Q: What does r2SCAN+rVV10 give for a perovskite (BaTiO3)_8 cell with Gd occupying 2 of the Ba positions and 1 more left vacant (lowest-energy configuration found, relaxed to zero stress, space group P4mm) (remark: not checked against measurements; functionals give different forms of the perovskite cell; 4f levels left out)?
A: The O contribution to the valence band maximum is 0.98 and the fractional contribution of titanium to the conduction band edge is 0.97.